At the HSE06+SOC level, hole carriers in potassium copper arsenide (K3Cu3As2) in No. 166 shows a S (600 K, doping 1e+18 cm⁻³) of 749 uV/K, a S (600 K, doping 1e+19 cm⁻³) of 550 uV/K, a S (600 K, doping 1e+20 cm⁻³) of 353 uV/K and a S (600 K, doping 1e+21 cm⁻³) of 163 uV/K.

At the HSE06+SOC level, hole carriers in Sn5SeS4 in No. 12 shows a S (600 K, doping 1e+21 cm⁻³) of 59 uV/K.